First-principles data

At the rev-vdW-DF2 level, CH3(ads) on CH2CHCHCH2-precovered Ru(0001) with a CH2CHCHCH2 areal density of 2.0 × 10^14 cm⁻² (slab cell with a surface area of 1.02 nm²) shows a shortest bond from adsorbate C to surface Ru of 2.25 Å and a C-H bond length within the adsorbate of 1.12 Å.